{"formula": "TiO₅Se", "sg": "#15", "xc": "DFT-HSE06", "calculated electronic band gap [eV]": 4.37}
{"formula": "Sn₆Co₄Ca", "sg": "#121", "xc": "DFT-r2SCAN", "Co 3d electron count per atom (filled states)": 8.1, "normalized first moment of the occupied Co 3d projected density of states about EF [eV]": -1.77, "Sn 5s electron count per atom (filled states)": 1.5, "normalized first moment of the occupied Sn 5s projected density of states about EF [eV]": -7.85, "Sn 5p electron count per atom (filled states)": 2.8, "normalized first moment of the occupied Sn 5p projected density of states about EF [eV]": -3.66}
{"formula": "KAcTe2", "sg": "R-3m", "xc": "r2SCAN+rVV10", "density-of-states mass of conduction electrons [m₀]": 1.3, "effective density of states in the conduction band at 300 K [cm⁻³]": 3.5e+19, "energy offset of the second conduction band from the first [eV]": 1.85, "effective mass (holes) [m₀]": 1.0, "hole DOS mass mdh [m₀]": 1.6, "VB effective density of states at 300 K [cm⁻³]": 5.2e+19}
{"formula": "YRh2Si2", "sg": "I4/mmm", "xc": "DFT-r2SCAN", "NN Rh–Si separation [Å]": 2.38, "NN Y–Si separation [Å]": 3.11}
{"formula": "AgMg₃La", "sg": "#62", "xc": "DFT-r2SCAN", "formation energy per atom [eV/atom]": -0.16}
{"formula": "Na₂PtB₂O₆", "sg": "#148", "xc": "DFT-HSE06", "calculated direct gap Eg^dir [eV]": 3.91, "calculated SOC-corrected band gap [eV]": 3.88, "calculated Eg^dir (with SOC) [eV]": 3.88}
{"formula": "AuNiLaGe₂", "sg": "#129", "xc": "DFT-r2SCAN", "average interband ε₂ between 800 and 2500 nm": 25}
{"formula": "InCa₂LiGe₂", "sg": "#62", "xc": "DFT-r2SCAN", "B/G ratio": 1.15, "longitudinal sound velocity vL [km s⁻¹]": 4.95, "transverse sound velocity [km s⁻¹]": 3.14, "average speed of sound [km s⁻¹]": 3.46, "Debye temperature (ΘD) [K]": 365, "minimum phonon thermal conductivity [W m⁻¹ K⁻¹]": 0.79}
{"formula": "Tl2DyScS4", "sg": "P2/m", "xc": "DFT-r2SCAN", "NN Sc–S separation [Å]": 2.62, "NN Dy–S separation [Å]": 2.72, "NN Tl–S separation [Å]": 3.18}
{"formula": "cubic Laves phase Rh₂Pu", "xc": "DFT-r2SCAN", "mean Bader basin volume V_Bader of Pu [Å³]": 19.0, "mean Bader basin volume V_Bader of Rh [Å³]": 17.1}
{"formula": "FeCa₅O₆", "sg": "#12", "xc": "DFT-HSE06", "calculated electronic band gap [eV]": 3.42}
{"formula": "Bi₂Zr₈S", "sg": "#12", "xc": "DFT-r2SCAN", "Zr 4d contribution to N(EF) in states per eV per Zr atom": 0.75, "Bi 6s contribution to N(EF) in states per eV per Bi atom": 0.015, "Bi 6p contribution to N(EF) in states per eV per Bi atom": 0.13, "S 3p contribution to N(EF) in states per eV per S atom": 0.066}